Simulation summary

| compound | symmetry | case | theory | remark | result |
|---|---|---|---|---|---|
| β-Si$_3$N$_4$ | - | uniaxially strained by +2% along [0001], zero transverse strain | PET-OMat-S (machine-learned potential) | - | ΔE vs. the undeformed cell 6.495 meV per atom; axial stress under uniaxial loading (tensile positive) 9.590 GPa |
| rhombohedral ordered KBa$_{0.5}$Sr$_{0.5}$I$_3$ | R3 | ε$_{biax}$ = -1.5% in the (0001) plane | r2SCAN | - | ΔE vs. the undeformed cell 1.104 meV per atom; mean in-plane stress (negative in compression) -0.233 GPa |
| stannite Cu2ZnGeSe4 | I-42m | +5.4% shear strain between [001] and [100] | LDA | - | ΔE vs. the undeformed cell 8.169 meV per atom; τ 2.338 GPa |
| cubic Co$_2$Si (cobalt silicide) | Fm-3m | ε$_{biax}$ = -1% in the (001) plane | PET-OMat-S (machine-learned potential) | - | ΔE vs. the undeformed cell 2.265 meV per atom; mean in-plane stress (negative in compression) -2.970 GPa |
| MgTe | R3m | -0.5% biaxial strain in the (0001) plane | PBEsol+D3(BJ) | - | ΔE vs. the undeformed cell 0.311 meV per atom; mean in-plane stress (negative in compression) -0.304 GPa |
| chalcopyrite CdSnP2 | I-42d | +1.5% shear strain between [110] and [001] | r²SCAN+D3(BJ) | - | ΔE vs. the undeformed cell 0.767 meV per atom; τ 0.652 GPa |
| hexagonal TaInS$_2$ (tantalum indium sulfide) | P-6m2 | [0001] axis strained uniaxially by +2.4% | r2SCAN | doubtful | ΔE vs. the undeformed cell 4.828 meV per atom |
| rhombohedral SrCO$_3$ | R3m | [0001] axis strained uniaxially by +0.75% | SevenNet-0 (machine-learned potential) | - | ΔE vs. the undeformed cell 0.095 meV per atom; axial stress under uniaxial loading (tensile positive) 0.301 GPa |